Simulation summary

When KLaZrSnO6 [I4/mmm] is calculated with r2SCAN+D3(BJ)-ATM, the volume per atom is 13.6 Å³ per atom.
We ran rVV10 on ScSn$_{2}$SbSe$_{5}$ [P3m1] and found that its volume per atom is 27.3 Å³ per atom.